Calculated properties

When the (11̄0) surface of triclinic La₆CuW₂O₁₃Cl₅ (P1̄) is calculated with RPBE, the energy of adsorption of H₂O (GGA-RPBE) is -0.98 eV.
When the (0001) surface of rhombohedral Ti₃Si₂N₆ (R3̄m) is calculated with RPBE, the energy of adsorption of H₂O (GGA-RPBE) is -0.07 eV.
We ran RPBE on the (0001) surface of trigonal Ti₂₀PtCu₁₆P₂₄Te₈ (P3̄m1) (slab: large) and found that its energy of adsorption of H₂O (GGA-RPBE) is -0.15 eV, its energy of adsorption of NH₃ (GGA-RPBE) is -0.52 eV and its difference in adsorption energies ΔΔE_ads(H₂O − NH₃) at the RPBE level is 0.38 eV.
When the (0001) surface of hexagonal RbTa₇Mo₂N₁₀ (P6̄m2) is calculated with RPBE, the energy of adsorption of H₂O (GGA-RPBE) is -0.79 eV.